DFT results

* trigonal Rb2OsF6 (P-3m1), neutral fluorine monovacancy, periodic cell with 27 atoms: DFT-r2SCAN spin polarisation near the Fermi level -99.79 %, net spin moment of the cell 7 μB, largest spin moment on one atom 1.685 μB